{"compound": "the aqueous equilibrium H2O2 ⇌ HO2⁻ + H⁺", "system": "ligand, in any protonation state: peroxide", "method": "ωB97M-V/C-PCM//B3LYP-D4 with no outer waters and a literature proton hydration energy", "remark": "the same calculation in ωB97M-V/SMD missed its lab check", "pKa at 25 °C": 21.8}
{"compound": "Cl on O's site in amorphous InGaZnO4 (cooled at 270 K/ps)", "system": "at an O site originally bonded to Ga at 1.87 Å, Zn at 2.03 Å, Zn at 2.05 Å, In at 2.26 Å", "method": "HSE06 (relaxed in HSE06)", "remark": "a learned potential made the glass; not checked against measurements; one site in one model; includes a lasting rearrangement of the glass", "reaction energy of filling the O vacancy (negative if favourable) (from ½Cl2, charge 0 when empty and +1 when filled, Fermi level at the conduction band minimum) [eV]": -1.97, "reaction energy of filling the O vacancy (negative if favourable) (from ½Cl2, charge +2 when empty and +1 when filled, Fermi level at the conduction band minimum) [eV]": -1.51}
{"compound": "AlN(0001) surface terminated by NH₂ on three quarters of the top Al and by NH₃ on the remaining quarter", "system": "pyridine adsorbed, 1.00 nm² cell, gas at 10 Pa", "method": "transition-state theory on r2SCAN+rVV10", "remark": "not checked against measurements; the polar slab has an unscreened field", "log10 of the equilibrium fractional coverage by the intact molecule, ignoring reactions (250 °C)": -7.4}
{"compound": "amorphous gallium zinc oxide with an atomic Ga:Zn ratio of 1:5", "system": "Zn atom (with a share of the trapped electrons; neighbours O at 1.97, 1.97 and 2.01 Å; nearest metal Zn at 2.51 Å; 5.08 Å from the defect) at an O vacancy holding one H (charge -1; as H on metal; the missing O was bonded to 4 Zn; nearest metals Zn at 1.8 Å, Zn at 1.8 Å, Zn at 2.2 Å, Zn at 2.7 Å and Zn at 3.3 Å)", "method": "HSE06 on r2SCAN geometries", "remark": "such values missed their lab check; a learned potential made the glass; metals trap two of the electrons, and in HSE06 such forms are almost never as stable as charge +1; the sign means little, as η is near 1", "quadrupole coupling C_Q of ⁶⁷Zn [MHz]": 10.1, "field-gradient asymmetry η": 0.90}
{"compound": "zinc-blende SiGe", "space_group": "F-43m", "system": "interstitial H, an ordered alloy, charge 0, spin 1/2, about C3v symmetry, nucleus: H with 1 Si at 1.58 Å, part of the defect, 4.33 Å from the atom with the most spin", "method": "DD-PBE0 on HSE06 geometries", "remark": "this charge is never the stable one; probably depends on the cell's size; sensitive to the k-mesh", "net spin on the atom (in its Voronoi cell) [electrons]": 0.026}
{"compound": "Al_Se defect in a free-standing 2H-WSe₂ monolayer", "method": "HSE", "remark": "the spin is unsure; such sites, shapes and spins missed their lab check", "net spin moment (charge +1) [μB]": 0.0}
{"compound": "the gas-phase reaction Hf(OiPr)4 + HF → HfF(OiPr)3 + iPrOH", "method": "ωB97M(2)//PBE0-D3(BJ)", "remark": "not checked against measurements", "reaction enthalpy at 298 K [kJ/mol]": -42.7}
{"compound": "second saddle point along the reaction coordinate for Ga–N cleavage by H₂PO₄⁻ in water (GaN modeled as a Ga(OH)₂(H₂O)-NHGa(OH)₂(H₂O) cluster)", "system": "3 further explicit waters, etchant at 1 mol/L, a path on which the metal first binds the new group; at this point: Ga-N breaks", "method": "ωB97M-V/SMD//B3LYP-D4", "Ga-N Wiberg bond order (bond to the leaving group)": 0.12, "intrinsic atomic orbital charge on the central Ga [e]": 1.32, "intrinsic atomic orbital charge on the leaving N [e]": -0.99}
{"compound": "B3-type GaN with Lu at 33.3% cation-site occupancy", "system": "stress-free, one quasi-random Ga32Lu16N48 cell", "method": "DFT-LDA", "remark": "not checked against measurements", "energy relative to the wurtzite phase [meV per formula unit]": 57.2}
{"compound": "bare Cu(111)", "system": "pentakis(dimethylamido)tantalum adsorbed on a full inhibitor layer of acetylacetone (enol) (bound by Hacac → C5H7O2* + ½ H2; 2.7 per nm²), less one molecule per cell,, 1.48 nm² cell, gas at 10 Pa", "method": "transition-state theory on optB88-vdW//r2SCAN+rVV10", "remark": "not checked against measurements; with estimated vibrations", "log10 of the equilibrium fractional coverage by the intact molecule, ignoring reactions (250 °C)": -5.1}
{"compound": "the (22-41)[1-100] symmetric tilt grain boundary in hcp Os", "method": "GGA-PBEsol", "remark": "the same calculation in r2SCAN missed its lab check", "grain boundary energy [J/m²]": 2.472}
{"compound": "Te-substituted brookite TiO₂ (1 Te replacing Ti per 16 formula units)", "system": "stress-free, space group P1", "method": "HSE06 on r2SCAN+rVV10 geometries", "remark": "not checked against measurements; the brookite cell's phonons weren't tested", "calculated band gap [eV]": 2.53}
{"compound": "monoclinic zirconium dioxide", "space_group": "P2₁/c, monoclinic", "system": "Rh on the Zr site (RhZr), net spin 1 μB at charge 0 and 0 μB at charge -1", "method": "HSE", "remark": "such barriers missed their lab check, and real ones can be far lower", "classical capture barrier from the configuration-coordinate curves (electron capture at charge 0) [eV]": 1.96, "Marcus capture barrier (electron capture at charge 0) [eV]": 2.16}
{"compound": "reaction Ru(Me-amd)2(CO)* → Ru(Me-amd)(CO)* + Me-amd* on Ru(0001)", "system": "Me-amd: N,N'-dimethylacetamidinate", "method": "rev-vdW-DF2", "remark": "this method missed its lab check", "activation barrier from the adsorbed reactant [eV]": 0.49}
{"compound": "beta-Si3N4", "space_group": "P63/m", "system": "P on Si's site next to interstitial H, charge -2, atom: Si with 4 N at 1.74 to 1.81 Å and 1 P at 2.23 Å, 2.2 Å from the defect", "method": "HSE06 ΔSCF on r2SCAN geometries", "remark": "such values missed their lab check; the frozen core may make Si's shifts 10 to 20% too large", "core-level Si 2p binding-energy shift (relative to the perfect crystal) [eV]": -1.77}
{"compound": "OH-terminated amorphous SiO₂ (4.1 OH nm⁻²)", "system": "MoO2Cl2 adsorbed on a full inhibitor layer of benzotriazole (bound by benzotriazole + OH* → C6H4N3* + H2O; 2.1 per nm²), less one molecule per cell,, 1.45 nm² cell", "method": "r2SCAN+rVV10", "remark": "a better pose may have been missed; one patch of a glass that a learned potential made; the reference layer relaxed to a lower form; the slab has a lower form", "shortest distance from the molecule's Cl to the surface's H [Å]": 2.34, "shortest distance from the molecule's Mo to the surface's O [Å]": 2.40, "height of the precursor's Mo above the undisturbed layer's top heavy atom [Å]": -0.2, "net Bader charge of the adsorbed molecule [e]": -0.07}
{"compound": "amorphous AlF3", "system": "ligand transfer F* + SiHCl(CH3)2 → Cl* + SiHF(CH3)2, which hands Cl to a top Al atom (originally bonded to 5 F), 1.39 nm² cell", "method": "ωB97M-V//r2SCAN+rVV10", "remark": "r2SCAN+rVV10 missed its lab check on barriers; a higher saddle may lie on the way; one site of one small amorphous model; the barrier may be largely the molecule's release from another site", "activation barrier (from the adsorbed state) [eV]": 1.35, "transition-state energy (relative to the separated reactants) [eV]": 0.20, "reverse barrier (from the adsorbed products) [eV]": 0.76}
{"compound": "gaseous RhCl4⁺", "system": "singlet, cation of: rhodium tetrachloride", "method": "B2GP-PLYP-D3(BJ)//ωB97X-D3(BJ)", "electronic energy of the triplet relative to the singlet [eV]": 0.51}
{"compound": "amorphous indium gallium zinc oxide with an atomic ratio of In:Ga:Zn = 1:3:2", "system": "Zn atom (bonded to 4 O at 1.92 to 2.08 Å), defect-free, quenched sample 1", "method": "LAK on r2SCAN geometries", "remark": "such values missed their lab check; a learned potential made the glass", "quadrupole coupling C_Q of ⁶⁷Zn [MHz]": 23.8}
{"compound": "chromium-doped Hf₀.₅Zr₀.₅O₂ in the polar Pca2_1 phase, Cr on 12.5% of cation sites with compensating V_O on 3.12% of O sites", "system": "stress-free, one quasi-random Hf14Zr14Cr4O62 cell, single domain, axis 1 the long one and 3 along the polarization as counted from fluorite", "method": "r2SCAN+rVV10", "clamped-ion piezoelectric constant e33 [C/m²]": 0.59, "internal-strain part of the piezoelectric constant e33 [C/m²]": -2.73, "clamped-ion elastic constant C33 [GPa]": 432}
{"compound": "the gas-phase dissociative ionization e⁻ + AlH2(tBu) → AlH(tBu)⁺ + H + 2 e⁻", "method": "PBE0-D3(BJ)//ωB97X-D3(BJ)", "remark": "not checked against measurements", "thermochemical threshold energy at 0 K [eV]": 9.79}
{"compound": "freestanding HfO₂ membrane with (101) faces and 8 cation layers, derived from the monoclinic P21/c polymorph", "system": "with 2 H2O taken up on each face per 41 Å² cell", "method": "r2SCAN+rVV10", "remark": "not checked against measurements", "mean bond length in cation layer 1 (counted from the surface, mean of both faces) [Å]": 2.072, "mean bond length in cation layer 2 (counted from the surface, mean of both faces) [Å]": 2.129, "mean bond length in cation layer 3 (counted from the surface, mean of both faces) [Å]": 2.121, "mean bond length in cation layer 4 (counted from the surface, mean of both faces) [Å]": 2.124}
{"compound": "TiPt₈", "space_group": "I4/mmm, tetragonal", "system": "averaged over orientations, single crystal with fully diffuse surfaces", "method": "r2SCAN + SOC + a Boltzmann size-effect model", "remark": "not checked against measurements; its bulk resistivity comes from a calculation that missed its lab check", "square-wire resistivity at 295 K (5 nm wide) [μΩ cm]": 36.9, "square-wire resistivity at 295 K (10 nm wide) [μΩ cm]": 27.5, "square-wire resistivity at 295 K (20 nm wide) [μΩ cm]": 22.8, "square-wire resistivity at 295 K (50 nm wide) [μΩ cm]": 20.2}
{"compound": "bare (110)-oriented molybdenum surface", "system": "ordered monolayer of the thiol C6H6S (R-SH → RS* + ½ H2, R = phenyl), 3.58 molecules per nm², 1 per cell", "method": "r2SCAN+rVV10 on rev-vdW-DF2 geometries", "remark": "not checked against measurements", "reaction energy per molecule (from the uncoated surface and the gas, negative if favourable) [eV]": -3.01, "work function of the uncoated surface [eV]": 4.76}
{"compound": "silver", "space_group": "Fm3̄m, cubic", "system": "Ag vacancy (Vac_Ag) diffusion, path: a nearest-neighbour hop", "method": "GGA-PBEsol", "remark": "this method missed its lab check", "lowest principal value of the saddle's elastic dipole less the ground state's orientation average (positive if it expands the crystal) [eV]": -0.1, "middle principal value of the saddle's elastic dipole less the ground state's orientation average (positive if it expands the crystal) [eV]": 0.7, "highest principal value of the saddle's elastic dipole less the ground state's orientation average (positive if it expands the crystal) [eV]": 5.7}
{"compound": "aqueous cleavage of the Si-O bond of SiF3-OPO(OH)2 (a cluster model of phosphosilicate glass) by water (helped by H3PO4)", "system": "3 further explicit waters, etchant at 1 mol/L, associative path", "method": "ωB97M-V/C-PCM//B3LYP-D4", "remark": "this method missed its lab check", "Gibbs energy of the product complex relative to the separated reactants (25 °C) [kJ/mol]": -17.0}
{"compound": "Si(110) surface with each topmost Si atom bonded to one H atom", "system": "etch step F2(g) → F (on a further H) + F (on the site's neighbour Si), with the surface's Si-H parted, which frees HF (the first reaction of F2 near the Si-Si chain bond of (*Si)(*SiH)2SiF), 1.25 nm² cell", "method": "HSE06-D3(BJ)//r2SCAN+rVV10", "remark": "not checked against measurements", "reaction energy (from the separated reactants to the product) [eV]": -6.88}
{"compound": "amorphous indium gallium zinc oxide with an atomic ratio of In:Ga:Zn = 1:2:1", "system": "Zn atom (bonded to 5 O at 1.94 to 2.35 Å), defect-free, quenched sample 3", "method": "r2SCAN with semicore states", "remark": "such values missed their lab check; a learned potential made the glass", "quadrupole coupling C_Q of ⁶⁷Zn [MHz]": -19.0}
{"compound": "gaseous Nb(vinyl)F4⁻", "system": "doublet, anion of: tetrafluoro(vinyl)niobium", "method": "ωB97X-D3(BJ)", "largest F-Nb-F angle [degrees]": 177}
{"compound": "wurtzite AlN with Ca on 12.5% of the cation sites and Zr on 12.5% of the cation sites", "system": "stress-free, one quasi-random Al36Ca6Zr6N48 cell, single domain", "method": "r2SCAN+rVV10", "clamped-ion piezoelectric constant e33 [C/m²]": -0.48, "internal-strain part of the piezoelectric constant e33 [C/m²]": 2.49, "clamped-ion elastic constant C33 [GPa]": 389}
{"compound": "gas-phase dissociative electron attachment e⁻ + BMe2(NMe3) → BMe2⁻ + NMe3", "method": "PBE0-D3(BJ)//ωB97X-D3(BJ)", "remark": "not checked against measurements", "thermochemical threshold energy at 0 K [eV]": 1.16}
{"compound": "reaction Si(OCH₃)(OSiH₃)₃ + H₂O → Si(OH)(OCH₃)(OSiH₃)₂ + SiH₃(OH) in aqueous solution", "system": "undissociated molecules at 1 mol/L in pure water, no explicit solvent", "method": "ωB97M-V/SMD//B3LYP-D4", "remark": "checked against only a few measurements", "Gibbs energy of reaction at 25 °C [kJ/mol]": 5.5, "electronic energy of reaction [kJ/mol]": 20.3}